DFT results

GGA-PBEsol run on Zr2HfN3 (Immm), in the Zr2NbN3 lattice finished: density of states within about 0.2 eV of the Fermi level = 0.308 states/eV per atom, Drude plasma energy (mean over directions) = 8.594 eV, resistivity times mean free path, ρλ (mean over directions) = 6.816 10⁻¹⁶ Ω m²
HSE run on SrAlF6 (Fm-3m), +3.6% equibiaxial strain in (001) finished: density of states within about 0.2 eV of the Fermi level = 1.583 states/eV per atom, energy relative to the unstrained cell = 15.51 meV/atom, mean in-plane stress, positive in tension = 3.210 GPa
MS2 run on Ba2SrInN (P4/mmm) finished: density of states within about 0.2 eV of the Fermi level = 1.289 states/eV per atom
AM05 run on Hf2GaBi3 (P-4m2) finished: density of states within about 0.2 eV of the Fermi level = 0.454 states/eV per atom